DFT results

[r2SCAN+rVV10] tetragonal BeGeSb2 (I-42d), (211) surface plane: specific surface energy = 0.87 J m-2